We ran r²SCAN on a (11-20) slab of hexagonal LaPd6As4 (P-6m2) (remark: perhaps lowered by a distortion) and found that its surface energy is 0.82 J/m². We ran r2SCAN+rVV10 on a (010) slab of monoclinic In5Bi2Te (Cm) and found that its surface energy is 0.45 J/m².